PET-OMat-S (machine-learned potential) gives BeCN2 (No. 119) (uniaxial strain ∥ [001]: +1%) a strain energy per atom of 1.062 meV/atom and a uniaxial stress (+ tensile, − compressive) of 3.738 GPa.
SevenNet-l3i5 (machine-learned potential) predicts that Cs3RbCu2P2 (No. 6) (-3.6% equibiaxial strain in (100)) (remark: doubtful: it relaxed to a cell whose proportions differ from the given one's by over 8%) has a strain energy per atom of 4.221 meV/atom and a mean in-plane stress σ∥ (positive = tensile) of -0.479 GPa.
PBEsol+D3(BJ) gives NaBaSF (No. 129) (+3.6% axial strain along [001] at fixed cross-section) a strain energy per atom of 5.478 meV/atom and a uniaxial stress (+ tensile, − compressive) of 2.267 GPa.
PBEsol predicts that InGaB2N4 (No. 38) (+3.6% axial strain along [010] at fixed cross-section) has a strain energy per atom of 12.96 meV/atom and a uniaxial stress (+ tensile, − compressive) of 11.77 GPa.